First-principles data

Within r2SCAN, ordered Mg₀.₂₅Cd₀.₇₅TaCu₄ (P4̄3m, No. 215) is found to have a density of 10.65 g cm⁻³, an average nearest-neighbour interatomic distance of 2.560 angstrom, a lattice parameter along the a axis of 6.895 angstrom, a Mg–neighbour distance averaged over the 16 closest atoms of 2.873 angstrom and a Cd–neighbour distance averaged over the 16 closest atoms of 2.897 angstrom.
Within r²SCAN+D3(BJ)-ATM, ordered Mg₀.₅Zn₀.₅Se₀.₅Te₀.₅ (R3m, No. 160) is found to have a computed widest gap in the density of states around EF of 2.227 eV and a computed E_LUMO − E_HOMO of 2.227 eV.
A two-dimensional crystal of HfZrTaSe₆ (R3, No. 146) (1 ML) was studied in r²SCAN+D3(BJ), where its formation energy from the elements equals -1.23 eV/atom.
the (100) Co₃Ni surface (Pmmn, No. 59) (7.9 Å thick layer) was studied in r2SCAN, where its D(E) averaged from about 0.2 eV below to about 0.2 eV above EF equals 0.797 states/eV per atom, its spin polarisation in the vicinity of the Fermi level equals -67.63 % and its maximum local spin moment equals 1.923 Bohr magnetons.
Within r2SCAN, the (001) perovskite CaNbO₃ surface (8.2 Å thick layer) is found to have a surface energy per unit area of 1.39 J/m2.
Within MS0, Ti₆C₃N₂ (C2/m, No. 12) is found to have a computed Eg of 0.00 eV.
Clᵢ (q = 0) in KTcCl₃ (Cc, No. 9) (40 atoms per supercell) was studied in r²SCAN+rVV10, where its M_tot per cell equals 1 Bohr magnetons and its maximum local spin moment equals 0.607 Bohr magnetons.
Within HSE06, As substituting for S in Ba2SH2 (P-3m1) (1 in 6) (remark: doubtful: two programs disagree under PBEsol) is found to have a maximum local spin moment of 0.345 Bohr magnetons.
Within HSE06, a two-dimensional crystal of NiNb₂S₆ (C2/m, No. 12) (1 ML) is found to have a D(E) averaged from about 0.2 eV below to about 0.2 eV above EF of 0.097 states/eV per atom.
A neutral O vacancy (site 4 of 4) in Sr3NbTi2O9 (Cmmm) (30-atom cell) was studied in optB88-vdW, where its D(E) averaged from about 0.4 eV below to about 0.4 eV above EF equals 0.293 states/eV per atom.
the (111) Cu₂P surface (Fm3̄m, No. 225) (12.5 Å thick layer) was studied in TM, where its workfunction equals 4.69 eV.
S_{As} (site 4 of 4) in ordered Ga₀.₂Al₀.₈P₀.₂As₀.₈ (P1, No. 1) (1 of 12 replaced) was studied in PBEsol, where its computed widest gap in the density of states around EF equals 1.166 eV and its computed E_LUMO − E_HOMO equals 0.000 eV.
Cr₄CP₃ (C2, No. 5) was studied in mBEEF (remark: doubtful: it includes the strain energy of another functional's geometry), where its formation energy from the elements equals 0.21 eV/atom.
Y₅IrRhO₁₂ (C2, No. 5) was studied in PBEsol, where its cell volume per atom equals 12.9 Å^3/atom.
Na_{Sr} in Sr₂Al₃Sn (R3̄m, No. 166) (1 of 8 replaced) was studied in r²SCAN+D3(BJ) (remark: doubtful: it includes the strain energy of another functional's geometry), where its substitution energy equals 1.02 eV.
Fe₅As₄ (Imm2, No. 44) was studied in PET-OMat-S (machine-learned potential), where its Debye temperature derived from elastic moduli equals 382.2 K.